Computed values

[r2SCAN] chalcopyrite BeSiAs2: volume = 18.9 Å³ per atom
[r2SCAN] Al2Rb2As2O7 [R-3m]: formation enthalpy = -2.30 eV/atom